Computed values

According to r²SCAN, cubic scandium ruthenium rhodium silicide (ScRuRhSi) (space group F-43m) has a states at the Fermi level of 0.075 per eV per atom.

At the r²SCAN level, monoclinic intermetallic Ba2Pd6AlSn (space group C2/m) shows a states at the Fermi level of 0.34 per eV per atom.

According to r2SCAN+rVV10, AgSn2Bi (space group R-3m) has a states at the Fermi level of 0.47 per eV per atom.

At the r2SCAN+U level, rhombohedral magnesium zinc iron oxide (MgZn2Fe3O8) (space group R-3m) shows a states at the Fermi level of 0.43 per eV per atom.

At the r²SCAN level, Ce3Pb2Sn5 (space group Cmmm) shows a states at the Fermi level of 0.59 per eV per atom.

At the r²SCAN level, tetragonal intermetallic MgCuAgAu (space group P4/nmm) shows a states at the Fermi level of 0.27 per eV per atom.

According to r²SCAN, tetragonal intermetallic Mg2Pt2In (space group P4/mbm) has a states at the Fermi level of 0.24 per eV per atom.

According to r²SCAN, monoclinic calcium palladium arsenide (Ca2Pd6As) (space group C2/m) has a states at the Fermi level of 0.43 per eV per atom.

At the r²SCAN level, orthorhombic intermetallic ScZrPd2 (space group Cmcm) shows a states at the Fermi level of 0.71 per eV per atom.

At the r²SCAN level, orthorhombic intermetallic Ta3Ru5 (space group Cmmm) shows a states at the Fermi level of 0.57 per eV per atom.

At the r²SCAN level, monoclinic intermetallic Cr2Rh6Ir (space group C2/m) shows a states at the Fermi level of 0.92 per eV per atom.

At the r²SCAN level, Pd5AgAu12 (space group C2/m) shows a states at the Fermi level of 0.30 per eV per atom.